Formula, Symmetry, System, Theory, Remark, Refractive index at λ = 589 nm from the Bethe–Salpeter equation, experimental value
InAsO₄, I4₁/a, -, HSE06+BSE, -, 2.098, -
BaAl₂S₄, I422, -, HSE06+BSE, -, 2.317, -
LaAl2LuO6, P3m1, -, HSE06+BSE, -, 2.032, -
Zn₂SiO₄, I4̄2d, -, HSE06+BSE, -, 1.841, "Zn2SiO4 (willemite, R-3): refractive index 1.691 (at 589 nm)"
9R-ZnS, R3m, -, G0W0+BSE, -, 2.536, ZnS (phase not stated): refractive index 2.37 (single value)
AlB₃N₄, P4̄m2, ε_biax = +3.6% in the (001) plane, HSE06+BSE, -, 2.176, -
NH4At, Imm2, -, HSE06+BSE, doubtful: the result may have an error that comes from the set-up or the analysis, 1.712, -
AcScTeO6, P312, +1% uniaxial strain along [0001], HSE06+BSE, -, 2.010, -